{"formula": "Cl/NH-terminated β-Si₃N₄(0001) (6.0 Cl/nm², 6.0 NH/nm²)", "case": "etch step (*N)2(*NH)SiCl + HF(g) → (*N)2(*NH)SiF + HCl(g) (HF replacing Cl), 1.50 nm² surface cell", "xc": "HSE06-D3(BJ)//r²SCAN+rVV10 with a ωB97M-V cluster correction", "remark": "r2SCAN+rVV10 missed its lab check on barriers", "activation energy from the adsorbed state [eV]": 1.79, "transition-state energy relative to the separated reactants [eV]": 1.64, "backward activation energy Ea,b (adsorbed products as reference) [eV]": 2.40}
{"formula": "atomic Cl/Cu(110), clean surface", "case": "coverage of 0.93 nm⁻²", "xc": "r²SCAN+rVV10", "minimum Cl-Cu distance between adsorbate Cl and surface Cu [Å]": 2.24}